First-principles data

Co7Fe2O16Si3 (space group R3m) / hybrid DFT (HSE06) / computed least direct gap 2.43 eV
InNbO3 (space group Pca21) / r2SCAN+rVV10 / volume 14.3 Å³ per atom